wurtzite AlN, C_N–Mg_Al complex, charge -1, spin 1/2, about C3v symmetry, nucleus: Al with 3 N at 1.89 to 1.92 Å and 1 C at 1.91 Å, 1.91 Å from the atom with the most spin, mean of 3 alike
functional: PBEsol on HSE06 geometries
remark: the isotropic part lacks core polarization
²⁷Al isotropic hyperfine coupling constant: -24.2 MHz
²⁷Al anisotropic hyperfine constant b (A∥ = a + 2b): 1.68 MHz

amorphous Si2N2O with 1.7 NH2, 3.4 OH and 3.4 NH per nm², after adsorbing 6.8 HF per nm², 1.18 nm² cell
functional: r²SCAN+rVV10
remark: a rebuilt layer, which a real surface needn't reach; one patch of a glass that a learned potential made; the starting surface has a lower form
Q_Bader (mean, before modification) of surface Si that ends up bonded to 1 added F: 3.27 e
mean Bader charge of surface Si bonded to 1 added F, after modification: 3.32 e
mean length of the intact back bonds to N, O before the modification (surface Si bonded to 1 F of the added atoms): 1.680 Å
mean length of the intact back bonds to N, O after the modification (surface Si bonded to 1 F of the added atoms): 1.663 Å

amorphous InZnO_x (In/Zn = 1/1), In atom (bonded to 6 O; 3.76 Å from the defect) at an O vacancy with one H 4.6 Å away (charge -1; as H on metal; the missing O was bonded to 3 In and 1 Zn; the metals nearest to the vacant site are In at 1.7 Å, In at 2.3 Å, In at 2.5 Å, In at 2.5 Å and Zn at 3.5 Å)
functional: DFT-r2SCAN
remark: not checked against measurements; a learned potential made the glass; it may ionize in a larger cell; metals trap two of the electrons, and in HSE06 such forms are almost never as stable as charge +1; without the cell's charged background, about 0.2 eV higher per unit of positive charge; with the core hole its sign may differ
initial-state chemical shift of the In 1s binding energy from its mean in the defect-free film: -0.14 eV
initial-state In 1s core-level binding energy shift relative to the same atom in the defect-free structure: -0.01 eV

solid Er(iPr-guan)3, molecular crystal, space group P-1, 2 formula units per primitive cell
functional: rev-vdW-DF2
remark: this method missed its lab check on differences between like compounds; melting and decomposition are ignored; this method overstates metal-organics' vapor pressures, on average over tenfold; this functional's sublimation energies depend on the pseudopotentials
log10(p_vap/Pa) at 25 °C: -7.4
log10(p_vap/Pa) at 150 °C: 0.2
log10(p_vap/Pa) at 200 °C: 2.1
log10(p_vap/Pa) at 250 °C: 3.6
T_sub at a vapor pressure of 1 Torr: 475 K

zinc-blende GaAs (space group F-43m), Si on As's site next to Sn on Ga's site, in its lowest form at each charge
functional: DFT-r2SCAN
V_rel (q = 0): 9.8 Å^3
biaxial strain coefficient of the formation energy, (001) plane, tensile strain positive, charge state q = 0: -51 meV/%
strain derivative of the defect formation energy for uniaxial stress along [110] (tensile strain positive), charge state 0, minimum over defect orientations: -26 meV/%
strain derivative of the defect formation energy for uniaxial stress along [110] (tensile strain positive), charge state 0, maximum over defect orientations: -24 meV/%

zinc blende ZnSe (space group F4̄3m), In_Zn–N_Se complex, charge 0, atom: N with 3 Zn at 1.99 Å and 1 In at 2.12 Å, part of the defect
functional: HSE06 ΔSCF on r²SCAN geometries
remark: such values missed their lab check
ΔEB(N 1s) relative to N_Se (q = -1): 0.72 eV

amorphous In-Ga oxide (In:Ga = 1:2), Ga atom (with a share of the trapped electrons; neighbours O at 1.85, 1.92 and 2.00 Å; nearest metal Ga at 2.46 Å; 3.93 Å from the defect) at interstitial H (charge -1; as a hydroxyl; nearest metals In at 2.5 Å, In at 2.5 Å, Ga at 2.5 Å, Ga at 2.6 Å and In at 2.6 Å)
functional: HSE06 ΔSCF on r²SCAN geometries
remark: not checked against measurements; a learned potential made the glass; metals trap two of the electrons, and in HSE06 such forms are almost never as stable as charge +1; without the cell's charged background, about 0.2 eV higher per unit of positive charge
XPS chemical shift ΔEb of the Ga 2p level relative to its mean in the defect-free film: -0.61 eV

β-Ga₂O₃ (space group C2/m), Li_Ga–V_O complex, on the Ga site with 4 O neighbours at a mean 1.84 Å and the O site with 3 Ga neighbours at a mean 1.91 Å, net spin 2 μB at charge +2 and 1 μB at charge +1
functional: HISS
remark: such values missed their lab check
photon energy of vertical emission on electron capture at charge +2, if radiative: 2.64 eV

otherwise H-covered Ge(001)-2×1, reaction SiCl3* + H* → SiCl2* + HCl(g) (elimination from an adsorbed fragment; the group's Cl leaves with the other site's H, and its Si atom bonds to that site) at neighbouring atoms of two dimers in one row (Ge-SiCl3 and Ge-H), 2.56 nm² cell
functional: HSE06-D3(BJ)//r²SCAN+rVV10
remark: not checked against measurements
barrier height: 2.90 eV
reverse reaction barrier relative to the adsorbed product state: 1.31 eV

gaseous SnH3(hmds), name: (bis(trimethylsilyl)amido)trihydridotin
functional: binary-encounter-Bethe (BEB) theory on G0W0 levels//ωB97X-D3(BJ)
remark: not checked against measurements
total electron-impact ionization cross section Q_ion(10 eV): 0.167 Å²
total electron-impact ionization cross section Q_ion(12 eV): 1.14 Å²
total electron-impact ionization cross section Q_ion(15 eV): 4.99 Å²
total electron-impact ionization cross section Q_ion(20 eV): 13.4 Å²
total electron-impact ionization cross section Q_ion(30 eV): 24.6 Å²
total electron-impact ionization cross section Q_ion(50 eV): 32.6 Å²

H-covered 4H-SiC(0001), reaction SiH4(g) + H* → SiH3* + H2(g) (exchange with a surface group; the molecule's Si atom gives one of its own H atoms to the leaving group, and takes the surface's) at a surface Si atom, 0.98 nm² cell
functional: RPBE//r²SCAN+rVV10
remark: not checked against measurements
reaction energy for the lowest-energy site found, between separated reactants and separated products: 0.48 eV

α-quartz GeO2 (space group P3121), Al on Ge's site next to P on Ge's site, charge 0, C1 symmetry, local vibrational mode: the highest of 12, mainly a stretch of O-P
functional: DFT-r2SCAN
modal KE fraction (O neighbour, 1.50 Å from defect P): 0.60
fraction of the mode's kinetic energy localized on the defect's P atom: 0.35
tilt of the defect P atom's oscillation direction away from the c-axis: 67 degrees

gaseous AlMe2Ph, name: dimethyl(phenyl)aluminium
functional: binary-encounter-Bethe (BEB) theory on G0W0 levels//ωB97X-D3(BJ)
remark: not checked against measurements
total electron-impact ionization cross section Q_ion(70 eV): 24.2 Å²
total electron-impact ionization cross section Q_ion(100 eV): 23.1 Å²
total electron-impact ionization cross section Q_ion(200 eV): 17.9 Å²
total electron-impact ionization cross section Q_ion(500 eV): 10.3 Å²
total electron-impact ionization cross section Q_ion(1000 eV): 6.18 Å²

the reaction CH3CH2OH* → CH2CH2OH* + H* on Rh(111) precovered with 1.9 (Cp) per nm², 1.57 nm² cell
functional: optB88-vdW//rev-vdW-DF2
remark: the same calculation in rev-vdW-DF2 missed its lab check on clean surfaces' barriers; it binds differently on the clean surface; the clean surface's cell may differ in width
ΔΔE_TS (covered − clean, each vs. gas phase): 0.17 eV

bixbyite In₂O₃, Zn_In–V_In complex, on the In site with 6 O neighbours at a mean 2.18 Å and the In site with 6 O neighbours at a mean 2.19 Å, net spin 4 μB at charge +2 and 3 μB at charge +1
functional: HISS
remark: the same atoms are lower as another defect; the spin is unsure; from an extrapolated curve; such barriers missed their lab check, and real ones can be far lower
Eb,n (classical, CC diagram, q = +2 before capture): 0.37 eV

amorphous phase of In-Ga-Zn-O with 2:1:3 cation stoichiometry, Zn atom (bonded to 4 O and 1 H; to 4 O without the defect; 1.81 Å from the defect) at two interstitial H from a split H2 (charge 0; as one H on metal and a hydroxyl; the metals nearest to either H are Zn at 1.7 Å, Zn at 1.8 Å, Zn at 2.2 Å, In at 2.6 Å and In at 2.8 Å)
functional: LAK on r²SCAN geometries
remark: such values missed their lab check; a learned potential made the glass
C_Q (e²qQ/h) of ⁶⁷Zn: 4.7 MHz

α-cristobalite SiO₂(101) with a single-silanol density of 4.9 nm⁻², band of the rock of CH3 bonded to Si (the highest in wavenumber of 3 such; 3 modes per cell) at the reacting site before the step O-SiMe3* + ZnEt2 → O-ZnEt* + SiMe3Et (earlier: SiMe3(NMe2) binds at O-H and loses NMe2 as HNMe2), 1.6 nm² cell
functional: rev-vdW-DF2
remark: not checked against measurements
IR band intensity per simulation cell (electric field along the surface normal): 37 km/mol

reaction Sc(MeCp)3(g) + 3/2 [AlI3]2(g) + 3 H2(g) → Al3Sc(s) + 3 cyclo[C(CH2)CHCHCHCH](g) + 9 HI(g)
functional: CCSD(T) with measured sublimation enthalpies and rev-vdW-DF2's formation energy of the solid
ΔHr at 298 K: 15.48 eV

the reaction Co(CH3C(O)CC(CH3)O)(acac)2* → Co(acac)2* + CH3C(O)CC(CH3)O* on Co/Si-terminated CoSi2(110), acac: acetylacetonate
functional: harmonic transition-state theory on optB88-vdW//rev-vdW-DF2
remark: the same calculation in rev-vdW-DF2 missed its lab check on barriers; the surface itself rearranges; the barrier may be too low, as DFT didn't follow the whole path; the saddle is mainly another motion than the bond's breaking
log10(k_rev/s⁻¹) at 300 °C, per site at unit coverages: 4.2

rutile TiO2 with 1 Ce for Ti in 16 formula units, stress-free, space group Cm, the ideal rutile cell's axes a ≤ b, single domain at 0 K and fixed strain
functional: DFT-PBEsol
remark: the same calculation in r2SCAN+rVV10 missed its lab check; the rutile cell can't hold a distortion that may lower it; a very soft mode makes the permittivity uncertain along one axis; functionals disagree over twofold along one direction; functionals disagree on how polar it is; the cell is polar, so this may be a frozen ferroelectric's response; its symmetry isn't settled; undoped rutile TiO2 comes out much too soft
Tr(ε_static)/3: 377
static dielectric tensor component εaa: 480
static relative permittivity along the b axis: 480
total (ionic + electronic) dielectric constant in the c direction: 170

a regular Ge-Ge bond near the interface of GeO2 on Ge(001) (model 2), 0.0 Å into the Ge from interface 1, total charge 0, reaction: Ge-Ge + HF → Ge-F + H-Ge
functional: DFT-r2SCAN
remark: one path at one site in one model; may include a change elsewhere in the stack; not checked against measurements
ΔE‡ (forward): 1.83 eV

a regular Si-O bond near the interface of amorphous Al2O3 on amorphous SiO2, 0.4 Å into the amorphous Al2O3 from interface 1, total charge 0, reaction: among the atoms of Si-O + a free H atom, a step that breaks Al-O, Al-O and Al-O and forms Al-O and O-H
functional: HISS
remark: one path at one site in one model; a more direct path may be much lower; not checked against measurements
TS energy relative to the neutral site and a gas-phase H atom: 2.04 eV

bare MgO(100), ordered monolayer of the phosphonic acid C4H11O3P (R-PO(OH)2 → RPO3H* + H*, R = butyl, H* on a surface anion)
functional: optB88-vdW on rev-vdW-DF2 geometries
remark: this kind of calculation missed its lab check; at one density or more, protons moved, so the layer isn't quite the equation's product; at one density or more, the molecules pull a cation off the surface, and may etch it
most favourable monolayer density in terms of energy per molecule (of 3.25, 3.79 and 4.55): 4.55 molecules/nm²

baddeleyite (ZrO₂), Mg_Zr–V_O complex, charge -1, spin 1/2, on the O site with 3 Zr at a mean 2.09 Å, about C1 symmetry, nucleus: O with 4 Zr at 2.16 to 2.28 Å, 2.23 Å from the atom with the most spin
functional: DFT-HSE06
principal component of A(¹⁷O) with the smallest absolute value: -5.44 MHz
intermediate-magnitude principal value of the ¹⁷O hyperfine tensor: -5.52 MHz
largest-magnitude principal value of the ¹⁷O hyperfine tensor: -9.94 MHz
A_iso^core(¹⁷O): 0.84 MHz